Computed values

a-InGaZnO4 model prepared by cooling at 270 K/ps, O atom (bonded to 1 In, 2 Ga and 1 Zn; to 1 In, 1 Ga and 1 Zn without the defect; 2.67 Å from the defect) at an O vacancy holding one H (charge +1; as H on metal; the missing O was bonded to 1 In and 2 Zn; nearest metals Zn at 1.8 Å, In at 2.2 Å, Zn at 2.3 Å, In at 2.8 Å and Ga at 3.1 Å) by HSE06 on r²SCAN geometries (remark: such values missed their lab check; a learned potential made the glass; includes a lasting rearrangement of the glass) → ¹⁷O quadrupolar coupling constant C_Q -3.97 MHz